## SrCaNi2Al6 (space group Amm2)
r2SCAN results
theoretical density: 3.546 g/cm³
avg. NN distance r_NN: 2.559 Å
lattice constant a: 5.979 Å
unit-cell parameter b: 5.980 Å
cell parameter along the c axis: 10.66 Å
mean Ni-site bond distance (CN = 5): 2.419 Å

## Zr4Ti4Ag3Au (space group I4mm)
r²SCAN+SOC results
heat of formation: -0.15 eV per atom

## AuGaSTe (space group R3m), with the lattice vectors of InGaSTe
r²SCAN+rVV10 results
DOS within ~0.2 eV of E_F: 0.461 states/eV per atom
⟨v_F⟩: 4.623 10⁵ m/s

## In2AlGaSe6 (space group P1), +2.25% strain along the [001] axis, no transverse cell relaxation
BEEF-vdW results
electron effective mass m*: 0.18 m_e

## NbCo4Ru5 (space group P4/mmm)
PBEsol results
DOS within ~0.2 eV of E_F: 1.386 states/eV per atom
spin polarization near the Fermi level: -3.23 %
maximum site-projected spin moment: 0.829 μB

## n-decane (C10H22), 1 GPa
mBJ results
remark: doubtful
hole eff. mass (directional harmonic avg.): 4.481 m_e

## CoPtPd2Si4 (space group Pm)
MACE-MPA-0 (machine-learned potential) results
volume per atom: 14.1 Å^3/atom

## CeFeGe2 (space group Cmcm)
PBEsol results
volume per atom: 17.7 Å^3/atom

## Pd2AgSn (space group P4/mmm)
HSE06 results
remark: doubtful: it includes the strain energy of another functional's geometry
heat of formation: -0.47 eV per atom

## Pb2AlGaSn2H2 (space group P3m1)
SG4 results
DOS within ~0.4 eV of E_F: 0.250 states/eV per atom

## Mn3Sn (space group Fm-3m), -4.5% strain along the [001] axis, no transverse cell relaxation
WC results
remark: not the ground state; doubtful
magnetization M: 0.26 Bohr magnetons per atom

## Ga4TaNb3O16 (space group C2), -1.2% uniaxial strain along [001]
r2SCAN results
computed E_gap: 3.71 eV